* Cd2 Mn1 N4 P1 (Fmm2, no. 42): r²SCAN calculated energy band gap 0.00 eV
* Ba1 Ni1 O2 (Cmcm, no. 63), +2.4% biaxial strain in (100), no Poisson relaxation: LDA m_e* 1.34 m_e
* Fe2 Mg2 O1 Te3 (P4̄m2, no. 115), up-up-down-down magnetic structure: GGA-PBEsol net magnetic moment μ 0.00 Bohr magnetons per atom
* Co7 Ir2 Ru3 (P3m1, no. 156): GGA-PBEsol average volume per atom 11.9 Å³/atom
* Ni4 Re1 (I4/m, no. 87): r²SCAN near-Fermi-level density of states (DOS, window half-width ≈ 0.2 eV) 0.638 states/eV per atom, shear modulus (VRH average) 125.6 GPa, E_Hill 326.5 GPa, elastic stiffness constant C11 399.9 GPa, elastic stiffness constant C12 192.1 GPa, elastic stiffness constant C13 222.4 GPa
* Al3B3N3SbP2 (P31m): TASK onset of the high-absorption region (α ≥ 10/μm) 3.265 eV, reflectivity at 589 nm 23.36 %, n(589 nm) 2.869, k at 589 nm 0.070, n(193 nm) 2.330, k at 193 nm 1.554
* La4 P2 Sb1 Se1 (P2/m, no. 10), using the La₄AsP₂Se cell parameters: AM05 near-Fermi-level density of states (DOS, window half-width ≈ 0.2 eV) 0.310 states/eV per atom
* C10H10Cl2ZnN6O2 (P-1), on the lattice of C10H10Cl2HgN6O2: rVV10 calculated energy band gap 2.30 eV
* Ni1 Ru1 Zr2 (Pmc2₁, no. 26): MACE-MPA-0 (machine-learned potential) K_0 124 GPa
* CuS2O7 (P-1), on the lattice of CdS2O7: GGA-PBEsol (remark: doubtful: the gap is so narrow that the bands may be inverted) hole conductivity effective mass (directional harmonic mean) 2.995 m_e
* TiTaNiGe5 (P4/mmm): TM (remark: doubtful: it includes the strain energy of another functional's geometry) formation energy per atom -0.13 eV per atom
* Fe1 Ir3 (Pm3̄m, no. 221), using the UIr₃ cell parameters: PET-OMat-S (machine-learned potential) shear modulus (VRH average) 85.98 GPa, E_Hill 147.5 GPa, elastic stiffness constant C11 122.3 GPa, elastic stiffness constant C12 -3.69 GPa, elastic stiffness constant C44 105.9 GPa, Hill-averaged Poisson ratio -0.142
* Mo1 S2 Se4 Sn2 (P3m1, no. 156): vdW-DF2 average volume per atom 26.4 Å³/atom
* As1 Cd1 Ge1 P1 Sn1 (P1, no. 1): HSE formation energy per atom -0.05 eV per atom
* Co1 Ni3 Si4 Ta4 (Pmm2, no. 25): r²SCAN+rVV10 average volume per atom 14.9 Å³/atom
* TaNb2Co2Al7 (Cm): SCAN (remark: doubtful: the average over energy may be far from the value at the Fermi level itself, and can even change the other way) near-Fermi-level density of states (DOS, window half-width ≈ 0.4 eV) 0.615 states/eV per atom